| formula | system | functional | remark | result |
|---|---|---|---|---|
| reaction CaI2(g) + e⁻ → CaI⁺(g) + I(g) + 2e⁻ | - | B2GP-PLYP-D3(BJ)//ωB97X-D3(BJ) | not checked against measurements | 0 K thermochemical threshold energy 9.58 eV |
| adlayer of Cp on Al/Ni-terminated NiAl(110) | supercell area of 0.94 nm² | rev-vdW-DF2 | - | eΦ at an adsorbate coverage of 1.1 per nm² 4.08 eV; mean net charge per adsorbate from Bader analysis, coverage 1.1 per nm² -0.88 e; eΦ at an adsorbate coverage of 2.1 per nm² 3.58 eV; mean net charge per adsorbate from Bader analysis, coverage 2.1 per nm² -0.93 e; eΦ at an adsorbate coverage of 3.2 per nm² 4.25 eV; mean net charge per adsorbate from Bader analysis, coverage 3.2 per nm² -0.73 e |
| mixed-dimer (2×4) reconstruction of clean InP(001) | neutral Be atom on In's site, 2.77 nm² supercell | RPBE//r²SCAN+rVV10 | r2SCAN+rVV10 missed its lab check | segregation energy from the sixth atomic layer to the top atomic layer, negative if favourable 0.67 eV; segregation energy from the sixth atomic layer to the second atomic layer (a fourfold site next to two cations) (negative if favourable) 0.08 eV; segregation energy from the sixth atomic layer to the second atomic layer (a threefold site next to one cation) (negative if favourable) -0.05 eV; segregation energy from layer 6 to layer 4, negative if favorable -0.15 eV |
| substitutional N on the O site in amorphous In-Zn-O (In:Zn = 1:1) | O site, d(O–Zn) = 1.92, 1.96, 2.04 Å and d(O–In) = 2.21 Å in the defect-free cell | HISS | a learned potential made the glass; not checked against measurements, and a related check on crystals missed; a single hole may be bound too weakly; one site in one model; includes a lasting rearrangement of the glass | correlation energy U -0.49 eV |